Computed values

We ran HSE06+SOC on Sr4CaTe5 (space group I4/mmm) and found that its a-axis Seebeck coefficient αa (undoped, T = 900 K) is -348 μV/K. We ran HSE06+SOC on Fe3H22Mg4Yb4 (space group No. 215) (remark: The holes are so heavy that they may hop rather than move in bands, which the calculation assumes) and found that its S_undoped(900 K) is -776 μV/K. When Ba3Ge2N2 (space group P21/m) is calculated with r²SCAN+SOC (remark: The undoped crystal's own electrons and holes change the coefficient by 10 μV/K or more up to 10²¹ per cm³ at 300 K, up to 10²¹ at 600 K and up to 10²¹ at 900 K, and the second set's often at heavier doping and lower temperature too. Those values, of which some even have their sign reversed, hang on the overlap, and on giving electrons and holes the same relaxation time. r2SCAN can close a real gap. HSE06 gives these bands no gap), the intrinsic Seebeck coefficient along the direction of highest electrical conductivity at room temperature is -6 μV/K, the intrinsic S at room temperature along the principal axis with the second-largest σ is -3 μV/K and the intrinsic S at T = 600 K along the principal axis with the second-largest σ is -6 μV/K. When BaFScSe2 (space group No. 123) is calculated with HSE06+SOC, the Seebeck coefficient along c at zero doping and T = 900 K is 155 μV/K. We ran r²SCAN+SOC on CuMo2O8Sb (space group No. 15) (remark: The undoped crystal's own electrons and holes change the coefficient by 10 μV/K or more up to 10¹⁹ per cm³ at 600 K and up to 10²⁰ at 900 K, and the second set's often at heavier doping and lower temperature too. Those values, of which some even have their sign reversed, hang on the gap, and on giving electrons and holes the same relaxation time. r2SCAN usually makes a gap too narrow. HSE06 gives these bands a gap of 1.51 eV; The holes are so heavy that they may hop rather than move in bands, which the calculation assumes) and found that its undoped Seebeck coefficient along the third-best conducting direction at 600 K is 51 μV/K and its undoped Seebeck coefficient along the third-best conducting direction at 900 K is -155 μV/K. We ran HSE06+SOC on In2S5Zn2 (space group No. 186) and found that its Seebeck coefficient along c at zero doping and T = 600 K is -783 μV/K. We ran r²SCAN+SOC on BaS2Sn (space group No. 14) and found that its S_undoped(900 K) is -226 μV/K. We ran r²SCAN+SOC on D024 HfPt3 (space group P63/mmc) (remark: The undoped crystal's own electrons and holes change the coefficient by 10 μV/K or more up to 10²⁰ per cm³ at 300 K, up to 10²¹ at 600 K and up to 10²¹ at 900 K, and the second set's often at heavier doping and lower temperature too. Those values, of which some even have their sign reversed, hang on the overlap, and on giving electrons and holes the same relaxation time) and found that its S_undoped(600 K) is -9 μV/K. We ran HSE06+SOC on BaPd2S4 (space group P21/m) and found that its S_undoped(900 K) is -485 μV/K. When BaGe3Mg4 (space group No. 123) is calculated with r²SCAN+SOC (remark: The undoped crystal's own electrons and holes change the coefficient by 10 μV/K or more up to 10²⁰ per cm³ at 300 K, up to 10²¹ at 600 K and up to 10²¹ at 900 K, and the second set's often at heavier doping and lower temperature too. Those values hang on the overlap, and on giving electrons and holes the same relaxation time. r2SCAN can close a real gap. HSE06 gives these bands no gap), the Seebeck coefficient along c at zero doping and T = 900 K is 16 μV/K. When Ge2IrY (space group No. 71) is calculated with r²SCAN+SOC (remark: The undoped crystal's own electrons and holes change the coefficient by 10 μV/K or more up to 10²¹ per cm³ at 300 K, up to 10²¹ at 600 K and up to 10²¹ at 900 K, and the second set's often at heavier doping and lower temperature too. Those values, of which some even have their sign reversed, hang on the overlap, and on giving electrons and holes the same relaxation time. HSE06 gives these bands no gap), the S_undoped(600 K) is -9 μV/K. When Mg3PN (space group P4/mbm) is calculated with r²SCAN+SOC, the a-axis Seebeck coefficient αa (undoped, T = 900 K) is -156 μV/K. When ThSe2 (space group Pnma) is calculated with r²SCAN+SOC (remark: The undoped crystal's own electrons and holes change the coefficient by 10 μV/K or more up to 10¹⁸ per cm³ at 900 K, and the second set's often at heavier doping and lower temperature too. Those values hang on the gap, and on giving electrons and holes the same relaxation time. r2SCAN usually makes a gap too narrow. HSE06 gives these bands a gap of 1.03 eV), the a-axis Seebeck coefficient αa (undoped, T = 600 K) is -20 μV/K, the a-axis Seebeck coefficient αa (undoped, T = 900 K) is 14 μV/K and the Seebeck coefficient along c at zero doping and T = 900 K is 8 μV/K. We ran HSE06+SOC on hexagonal antiperovskite Ba3BiN and found that its a-axis Seebeck coefficient αa (undoped, T = 600 K) is 190 μV/K, its a-axis Seebeck coefficient αa (undoped, T = 900 K) is 131 μV/K, its Seebeck coefficient along c at zero doping and T = 600 K is 418 μV/K and its Seebeck coefficient along c at zero doping and T = 900 K is 191 μV/K. We ran r²SCAN+SOC on SnAs4Se7 (space group P-3m1) (remark: The undoped crystal's own electrons and holes change the coefficient by 10 μV/K or more up to 10¹⁸ per cm³ at 300 K, up to 10¹⁹ at 600 K and up to 10²⁰ at 900 K, and the second set's often at heavier doping and lower temperature too. Those values, of which some even have their sign reversed, hang on the gap, and on giving electrons and holes the same relaxation time. r2SCAN usually makes a gap too narrow. HSE06 gives these bands a gap of 0.42 eV) and found that its S_undoped(900 K) is -57 μV/K. We ran HSE06+SOC on AgHgSbSe2 (space group No. 11) and found that its undoped Seebeck coefficient along the third-best conducting direction at 600 K is 129 μV/K and its undoped Seebeck coefficient along the third-best conducting direction at 900 K is 136 μV/K. When rhombohedral antimony selenide is calculated with r²SCAN+SOC (remark: The undoped crystal's own electrons and holes change the coefficient by 10 μV/K or more up to 10¹⁸ per cm³ at 300 K, up to 10¹⁹ at 600 K and up to 10²⁰ at 900 K, and the second set's often at heavier doping and lower temperature too. Those values hang on the gap, and on giving electrons and holes the same relaxation time. r2SCAN usually makes a gap too narrow. HSE06 gives these bands a gap of 0.19 eV), the S_undoped(600 K) is 3 μV/K and the S_undoped(900 K) is 24 μV/K. When rucklidgeite (Bi2PbTe4) (space group No. 166) is calculated with r²SCAN+SOC (remark: The undoped crystal's own electrons and holes change the coefficient by 10 μV/K or more up to 10¹⁹ per cm³ at 300 K, up to 10²⁰ at 600 K and up to 10²⁰ at 900 K, and the second set's often at heavier doping and lower temperature too. Those values hang on the gap, and on giving electrons and holes the same relaxation time. r2SCAN usually makes a gap too narrow. HSE06 gives these bands a gap of 0.11 eV), the a-axis Seebeck coefficient αa (undoped, T = 300 K) is -17 μV/K. We ran r²SCAN+SOC on Sn2O(CN2) (tin(II) oxide carbodiimide) (space group No. 56) and found that its Seebeck coefficient along c at zero doping and T = 900 K is 55 μV/K. We ran HSE06+SOC on BaIr4S8 (space group No. 12) and found that its S_undoped(900 K) is -8 μV/K. We ran HSE06+SOC on BiGaO6Sr2 (space group No. 87) and found that its S_undoped(900 K) is -779 μV/K. We ran HSE06+SOC on La2MgS5Zn (space group No. 36) and found that its S_undoped(900 K) is -460 μV/K. When BCaN3Sr2 (space group No. 123) is calculated with r²SCAN+SOC, the a-axis Seebeck coefficient αa (undoped, T = 600 K) is -32 μV/K, the a-axis Seebeck coefficient αa (undoped, T = 900 K) is 0 μV/K and the Seebeck coefficient along c at zero doping and T = 600 K is -1117 μV/K. We ran r²SCAN+SOC on Bi2Ca2SSr2 (space group No. 139) (remark: The undoped crystal's own electrons and holes change the coefficient by 10 μV/K or more up to 10¹⁸ per cm³ at 900 K, and the second set's often at heavier doping and lower temperature too. Those values hang on the gap, and on giving electrons and holes the same relaxation time. r2SCAN usually makes a gap too narrow. HSE06 gives these bands a gap of 0.77 eV) and found that its S_undoped(900 K) is -8 μV/K.